First-principles data

[HSE06] Pca2_1 Hf0.5Zr0.5O2:(Y,Ce) with 6.25% Y and 3.12% Ce on the cation sublattice and 1.56% charge-compensating V_O on the O sublattice, stress-free, one quasi-random Zr15Hf14Y2CeO63 cell, single domain, axis 1 the long one and 3 along the polarization as counted from fluorite (remark: not checked against measurements): elastic constant C44 = 84 GPa, elastic constant C55 = 74 GPa, elastic constant C66 = 109 GPa